Computed values

Zn3InAlO6 (R3m, No. 160) | LDA | average electron effective mass 0.25 mₑ
ordered SrZr0.5Ti0.5O3 (Amm2, No. 38) | mBJ (remark: doubtful) | average electron effective mass 3.32 mₑ
ordered PbHf0.5Ti0.5O3 (P4mm, No. 99), +2% equibiaxial strain in (001), other strain components zero | GGA-PBE (remark: doubtful) | average electron effective mass 1.14 mₑ
LiBiTi2O6 (R3, No. 146), biaxially strained by -1% in the (0001) plane | GGA-PBEsol | average electron effective mass 1.76 mₑ
Pb4Sn2Ta2O13 (Imm2, No. 44) | optB88-vdW | average electron effective mass 0.36 mₑ
NaAlSiO4 (P63) | GGA-PBE | average electron effective mass 0.51 mₑ
Cd5HgS3Se3 (Cm, No. 8), biaxially strained by +3% in the (001) plane | GGA-PBEsol | average electron effective mass 0.05 mₑ
BaAlGaO3H2 (P-62c) | GGA-PBEsol | average electron effective mass 1.15 mₑ